Calculated properties

| compound | symmetry | system | theory | result |
|---|---|---|---|---|
| monoclinic Pb<sub>3</sub>Zn<sub>2</sub>Te<sub>5</sub> | C2/m, #12 | - | PET-OMAD-S (machine-learned potential) | lowest zone-center optical phonon frequency (negative if imaginary) -49.54 1/cm |
| Li6NCl3 | P-3m1 | - | MACE-MPA-0 (machine-learned potential) | lowest zone-center optical phonon frequency (negative if imaginary) 70.62 1/cm |
| orthorhombic KInSe | Cmcm, #63 | - | r2SCAN meta-GGA | lowest zone-center optical phonon frequency (negative if imaginary) -38.90 1/cm |
| LuMoO4Cl | P-1 | +1% biaxial strain in the (001) plane | r2SCAN meta-GGA | lowest zone-center optical phonon frequency (negative if imaginary) 62.05 1/cm; relative permittivity ε<sub>r</sub> (electronic contribution, averaged over directions) 3.585; mean long-wavelength refractive index 1.893 |
| rutile SnO<sub>2</sub> | P4<sub>2</sub>/mnm, #136 | (100) biaxial strain, ε = -2.4% | r2SCAN meta-GGA | lowest zone-center optical phonon frequency (negative if imaginary) 121.1 1/cm |
| trigonal TiNb<sub>3</sub>C<sub>2</sub>P<sub>2</sub> | P3m1, #156 | - | DFT (PBEsol) | lowest zone-center optical phonon frequency (negative if imaginary) 134.5 1/cm; ab-plane electron-phonon resistivity at 300 K 15.78 μΩ cm; phonon-induced electrical resistivity in the c direction at 300 K 14.01 μΩ cm; e-ph coupling constant 0.264; mean free path l<sub>e</sub> of conduction electrons at 300 K 11.34 nm |
| B27 TiSi | - | strained +1.12% in shear between [100] and [010] | r2SCAN meta-GGA | lowest zone-center optical phonon frequency (negative if imaginary) 174.1 1/cm |
| rhombohedral ordered Sc<sub>0.4</sub>In<sub>0.4</sub>Al<sub>0.2</sub>N | R-3m, #166 | - | SOGGA | lowest zone-center optical phonon frequency (negative if imaginary) 95.61 1/cm |
| monoclinic ZrSn<sub>2</sub>Se<sub>6</sub> | C2/m, #12 | lattice fixed to that of ZrSn<sub>2</sub>S<sub>6</sub> | r2SCAN+D3(BJ) | lowest zone-center optical phonon frequency (negative if imaginary) 28.84 1/cm |
| rhombohedral Rb<sub>3</sub>YI<sub>6</sub> | R-3, #148 | - | PET-MAD-S 1.6 (machine-learned potential) | lowest zone-center optical phonon frequency (negative if imaginary) 31.03 1/cm |
| La2Br4ICl | Amm2 | +1.2% shear strain between [010] and [100] | DFT (PBEsol) | lowest zone-center optical phonon frequency (negative if imaginary) 49.27 1/cm; relative permittivity ε<sub>r</sub> (electronic contribution, averaged over directions) 4.419; mean long-wavelength refractive index 2.102 |
| SnSeTe | P-3m1 | -3% biaxial strain in the (0001) plane | rVV10 | lowest zone-center optical phonon frequency (negative if imaginary) 25.31 1/cm |
| trigonal InGa<sub>2</sub>N<sub>2</sub>As | P3m1, #156 | (10-10) biaxial strain, ε = +3.6% | SevenNet-l3i5 (machine-learned potential) | lowest zone-center optical phonon frequency (negative if imaginary) 56.46 1/cm |
| tetragonal InBi | P4/nmm, #129 | strained +0.75% in shear between [100] and [001] | HSE06 hybrid DFT | lowest zone-center optical phonon frequency (negative if imaginary) 41.45 1/cm |
| tetragonal Ag<sub>2</sub>Zn | I4/mmm, #139 | (100) biaxial strain, ε = +2.4% | HSE06 hybrid DFT | lowest zone-center optical phonon frequency (negative if imaginary) 76.73 1/cm |
| tetragonal Ti<sub>2</sub>Rh | I4/mmm, #139 | (001) biaxial strain, ε = -2.4% | SG4 | lowest zone-center optical phonon frequency (negative if imaginary) 188.1 1/cm |
| tetragonal AuInAt<sub>4</sub> | I-4, #82 | lattice fixed to that of AgInAt<sub>4</sub> | PET-MAD-S 1.6 (machine-learned potential) | lowest zone-center optical phonon frequency (negative if imaginary) 14.11 1/cm |
| PbPtO4 | P2/m, #10 | - | MACE-MPA-0 (machine-learned potential) | lowest zone-center optical phonon frequency (negative if imaginary) 105.4 1/cm |
| orthorhombic YInO<sub>3</sub> | Pnma, #62 | strained +2.25% in shear between [001] and [010] | r2SCAN meta-GGA | lowest zone-center optical phonon frequency (negative if imaginary) 50.27 1/cm; relative permittivity ε<sub>r</sub> (electronic contribution, averaged over directions) 4.223; mean long-wavelength refractive index 2.055 |
| A15 V<sub>3</sub>Au | Pm-3n, #223 | - | DFT (PBEsol) | lowest zone-center optical phonon frequency (negative if imaginary) 85.70 1/cm |
| orthorhombic Cu<sub>2</sub>PbTe<sub>3</sub> | Imm2, #44 | - | PET-OMat-S (machine-learned potential) | lowest zone-center optical phonon frequency (negative if imaginary) 30.05 1/cm |
| trigonal ordered In<sub>0.5</sub>Ga<sub>0.5</sub>N | P3m1, #156 | uniaxially strained by -3% along [0001], zero transverse strain | GFN1-xTB (tight binding) | lowest zone-center optical phonon frequency (negative if imaginary) 75.40 1/cm |
| C | Fd-3m | +3.38% shear strain between [001] and [110] | HISS | lowest zone-center optical phonon frequency (negative if imaginary) 1388 1/cm |
| rhombohedral ordered GaP<sub>0.6</sub>Sb<sub>0.4</sub> | R3m, #160 | uniaxially strained by +1.6% along [11-20] | r2SCAN meta-GGA | lowest zone-center optical phonon frequency (negative if imaginary) 38.87 1/cm |